First-principles data

MgSn5Te6(010) surface [C2/m], 13.2 Å thick layer by vdW-DF3-opt1 => computed band gap 0.52 eV
YScIrZn, (110) film, about 10 Å thick by PBEsol => computed band gap 0.00 eV
Ba2Ca3Ag2 [C2/m], (110) surface, 8.4 Å film by MS0 => computed band gap 0.00 eV
SrTcO3(110) surface [C2/m], 10.4 Å thick layer by LDA => computed band gap 0.54 eV
LuFeNO(110) surface [P4/mmm], 4.6 Å thick layer by PBEsol => computed band gap 0.00 eV
Ti2CAs(11-20) surface [R-3m], 9.5 Å thick layer by PBEsol => computed band gap 0.00 eV
Y2ScCu3 [P4/mmm] by HISS => computed band gap 0.00 eV
LaYRuCu [F-43m], (110) surface, 9.8 Å film by HSEsol+SOC => computed band gap 0.00 eV